{"formula": "orthorhombic Sm2Co2Ga", "sg": "Immm", "case": "element: Ga", "xc": "DFT-PBEsol", "electric field gradient Vzz at the Ga site [10²¹ V/m²]": 7.62, "EFG asymmetry parameter η at Ga": 0.58, "⁶⁹Ga quadrupole coupling constant [MHz]": 31.51, "NQR frequency ν_NQR of gallium-69 [MHz]": 16.61}
{"formula": "Ba3Ga4", "sg": "Immm", "case": "element: Ga", "xc": "DFT-r2SCAN", "electric field gradient Vzz at the Ga site [10²¹ V/m²]": -4.64, "EFG asymmetry parameter η at Ga": 0.07, "⁶⁹Ga quadrupole coupling constant [MHz]": 19.19, "NQR frequency ν_NQR of gallium-69 [MHz]": 9.60}